[PET-OMat-S (machine-learned potential)] cubic Pt3Au [Pm-3m, no. 221], on the lattice of Fe3Au: longitudinal speed of sound in a polycrystal = 5.352 km/s, transverse speed of sound in a polycrystal = 2.127 km/s, elastic Debye temperature = 302.1 K
[DFT (PBEsol)] SrCu3AuSb2 [R3m]: density of states within about 0.2 eV of the Fermi level = 0.295 states/eV per atom
[DFT (r2SCAN)] Al2PAs [P3m1], +1.5% biaxial strain in the (0001) plane, other dimensions held (remark: without LO-TO splitting): top optical phonon = 459 cm⁻¹
[DFT (PBEsol)] monoclinic ordered YTa0.5Nb0.5O4 [C2, no. 5]: shortest distance from O to its first shell of neighbours = 1.851 Å, longest distance from O to its first shell of neighbours = 1.945 Å
[GFN1-xTB (tight binding)] orthorhombic ordered GaP0.25As0.75 [Amm2, no. 38]: volume = 23.6 Å³ per atom
[DFT (PBEsol)] trigonal In2GaN2Sb [P3m1, no. 156]: energy of formation = -0.06 eV per atom
[MS2] B1 scandium(III) nitride, on the lattice of HfN: theoretical band gap = 0.25 eV [experimental value: unstrained ScN (Fm-3m): band gap = 0.9 eV]
[PBE+D3(BJ)] hexagonal ordered W0.5Mo0.5SSe [P-6m2, no. 187]: elastic constant C13 = 11.66 GPa, elastic constant C33 = 65.05 GPa, elastic constant C44 = 21.75 GPa, Poisson's ratio (Hill average) = 0.199
[PBE+D3(BJ)] AlBNSb [Pmm2], at 4.5 GPa (remark: doubtful: the cells may differ in a second way, such as a distortion that only some of them made, so their differences needn't come from the stated change): lattice constant b = 5.377 Å, lattice constant c = 7.612 Å
[DFT (PBEsol)] PbTl2GeTe2, two-dimensional crystal, +2.4% uniaxial strain along a shortest lattice vector, other dimensions held (remark: doubtful): density of states within about 0.2 eV of the Fermi level = 0.065 states/eV per atom
[DFT (PBEsol)] orthorhombic ordered Sn0.5Si0.25Ge0.25O2 [Cmmm, no. 65], at 2 GPa: lattice constant a = 6.341 Å, lattice constant b = 6.464 Å, lattice constant c = 6.002 Å, density = 6.293 g/cm³, mean distance to the nearest neighbour = 1.858 Å, shortest distance from Si to its first shell of neighbours = 1.780 Å
[PET-OMat-S (machine-learned potential)] B2AsSb [P-4m2]: volume = 16.2 Å³ per atom
[DFT (PBE)] CuAu-ordered Ga2SbAs [P-4m2]: shear modulus (Hill average) = 32.57 GPa, Young's modulus (Hill average) = 80.63 GPa, elastic constant C11 = 98.69 GPa, elastic constant C12 = 19.40 GPa, elastic constant C13 = 35.56 GPa, elastic constant C33 = 82.95 GPa
[DFT (PBEsol)] orthorhombic MnFeCo2Ni4 [Pmm2, no. 25], +3.6% uniaxial strain along [001]: volume = 10.8 Å³ per atom
[DFT (PBEsol)] rhombohedral Ga3Al2As3Bi2 [R3m, no. 160]: energy of formation = -0.09 eV per atom
[DFT (r2SCAN)] monoclinic Au2CuInSn4 [P2/m, no. 10], +1.5% uniaxial strain along [100]: longest distance from In to its first shell of neighbours = 3.216 Å, mean transverse strain = -0.518 %